{"compound": "CCdFO3Rb", "space_group": "P-6m2, #187", "method": "GGA-PBEsol", "ΔH_f [eV/atom]": -1.76}
{"compound": "MgMnRu2", "space_group": "R-3m, #166", "method": "HSE", "D(E) averaged from about 0.4 eV below to about 0.4 eV above E_F [states/eV per atom]": 0.611, "spin polarisation of the electronic states near the Fermi level [%]": -25.41, "maximum atom-resolved spin moment [μB]": 4.077}
{"compound": "La2O2Y", "space_group": "I4/mmm, #139", "system": "uniaxial strain ε = +2.4% along [100]", "method": "r²SCAN", "D(E) averaged from about 0.2 eV below to about 0.2 eV above E_F [states/eV per atom]": 1.051, "strain-induced change in total energy [meV/atom]": 3.867, "applied uniaxial stress (σ > 0 for tension) [GPa]": 1.747}
{"compound": "Ag4Au2Pt", "space_group": "Cmmm, #65", "method": "EAM (force field)", "volume [Å3/atom]": 16.6}